DFT (r2SCAN) gives Ni3Cu2Si2 (R-3m) a field gradient Vzz (Cu) of -3.16 ×10²¹ V/m², a field gradient's asymmetry (Cu) of 0.00, a quadrupole coupling size (Cu) of 16.8 MHz, a highest NQR line (Cu) of 8.42 MHz, a field gradient Vzz (Si) of 4.44 ×10²¹ V/m² and a field gradient's asymmetry (Si) of 0.00.
DFT (r2SCAN) gives La4ZnIn2 (R-3m) a field gradient Vzz (Zn) of -0.01 ×10²¹ V/m², a field gradient Vzz (In) of 0.44 ×10²¹ V/m², a field gradient's asymmetry (In) of 0.00, a quadrupole coupling size (In) of 8.21 MHz and a highest NQR line (In) of 1.37 MHz.
DFT (r2SCAN) predicts that ScInSeS (R3m) has a field gradient Vzz (Sc) of 0.51 ×10²¹ V/m², a field gradient's asymmetry (Sc) of 0.00, a quadrupole coupling size (Sc) of 2.72 MHz, a highest NQR line (Sc) of 0.583 MHz, a field gradient Vzz (In) of -3.89 ×10²¹ V/m² and a field gradient's asymmetry (In) of 0.00.
r²SCAN+rVV10 gives CsK2In3Br6 (C2/m) a field gradient Vzz (Cs) of 4.98 ×10²¹ V/m², a field gradient's asymmetry (Cs) of 0.13, a quadrupole coupling size (Cs) of 0.413 MHz, a highest NQR line (Cs) of 0.088 MHz, a field gradient Vzz (K) of -0.53 ×10²¹ V/m² and a field gradient's asymmetry (K) of 0.59.
DFT (r2SCAN) gives RhTaO4 (P2/c) a field gradient Vzz (Rh) of 1.25 ×10²¹ V/m², a field gradient's asymmetry (Rh) of 0.52, a field gradient Vzz (Ta) of 11.1 ×10²¹ V/m², a field gradient's asymmetry (Ta) of 0.74, a quadrupole coupling size (Ta) of 850 MHz and a highest NQR line (Ta) of 172 MHz.
DFT (r2SCAN) predicts that Zn3SnS2F6 (P-3m1) has a field gradient Vzz (Zn) of -16.6 ×10²¹ V/m², a field gradient's asymmetry (Zn) of 0.11, a quadrupole coupling size (Zn) of 48.9 MHz, a highest NQR line (Zn) of 14.6 MHz, a field gradient Vzz (Sn) of -0.56 ×10²¹ V/m² and a field gradient's asymmetry (Sn) of 0.00.
r²SCAN+rVV10 predicts that TaNbW2S8 (Pmm2) has a field gradient Vzz (Ta) of -14.8 ×10²¹ V/m², a field gradient's asymmetry (Ta) of 0.15, a quadrupole coupling size (Ta) of 1134 MHz, a highest NQR line (Ta) of 243 MHz, a field gradient Vzz (Nb) of -5.77 ×10²¹ V/m² and a field gradient's asymmetry (Nb) of 0.01.
r²SCAN+U+rVV10 predicts that Ag3MoBr6Cl2 (C2/m) has a field gradient Vzz (Mo) of 0.75 ×10²¹ V/m², a field gradient's asymmetry (Mo) of 0.51, a quadrupole coupling size (Mo) of 0.398 MHz, a highest NQR line (Mo) of 0.114 MHz, a field gradient Vzz (Cl) of -15.9 ×10²¹ V/m² and a field gradient's asymmetry (Cl) of 0.57.